Within DFT-PBEsol, triclinic In2SnTe4S in P1 is found to have a mean distance from Te to its 2 nearest neighbours of 2.812 Å.

Within DFT-r2SCAN, triclinic ordered GaAlTe0.5S1.5Se in P1 is found to have a mean distance from Te to its 2 nearest neighbours of 2.610 Å.

monoclinic BaIn2Te2Se2 in C2 was studied in DFT-HSE06, where its mean distance from Te to its 2 nearest neighbours equals 2.797 Å and its mean distance from Se to its 2 nearest neighbours equals 2.618 Å.

Within DFT-PBEsol, Sn2Ge2Te3Se5 in P1 is found to have a mean distance from Te to its 2 nearest neighbours of 2.681 Å.

Within DFT-r2SCAN, Al2TeS2 in Cc is found to have a mean distance from Te to its 2 nearest neighbours of 2.523 Å and a mean distance from S to its 2 nearest neighbours of 2.312 Å.

Within DFT-r2SCAN, triclinic AlPS2TeSe in P1 (2:2 superlattice) is found to have a mean distance from Te to its 2 nearest neighbours of 2.536 Å.

Within DFT-r2SCAN, monoclinic K2PbSTe in P2_1/m is found to have a mean distance from Te to its 2 nearest neighbours of 3.087 Å.